Computed values

We ran PBEsol on Be₂H₆Ru (space group No. 225) (remark: doubtful) and found that its electron effective mass is 0.67 m_e.

When AsPZn (space group No. 24) is calculated with HSE06, the electron effective mass is 0.23 m_e.

We ran rVV10 on HfTeHBr (space group R3m) and found that its electron effective mass is 0.51 m_e.

We ran r²SCAN on PS₂Se₂Tl (space group No. 1) (remark: doubtful) and found that its electron effective mass is 0.43 m_e.

When Cl₆HgNa₂Pb (space group No. 146) is calculated with PBEsol, the electron effective mass is 0.87 m_e.

When CaCd₂Cs₂S₄ (space group No. 12) is calculated with r2SCAN+SOC, the electron effective mass is 0.31 m_e.

When BeCdSe₄Zn₂ (space group No. 8) is calculated with r²SCAN, the electron effective mass is 0.15 m_e.

When CuS₃SrY (space group No. 63) is calculated with PBEsol, the electron effective mass is 0.69 m_e.

When As₂Li₃Y (space group No. 164) is calculated with HSE06, the electron effective mass is 0.31 m_e.

We ran r2SCAN+D3(BJ) on AlGaSSeTe (space group No. 1) and found that its electron effective mass is 0.33 m_e.

When Bi₂Cs₃Li₃ (space group No. 166) is calculated with PBEsol, the electron effective mass is 0.15 m_e.

When Br₃CaSbSr₂ (space group No. 123) is calculated with r²SCAN, the electron effective mass is 0.42 m_e.